When Mo(PO4)F (space group C2/m) is calculated with r2SCAN+U, the magnetic moment is 0.00 μB/atom.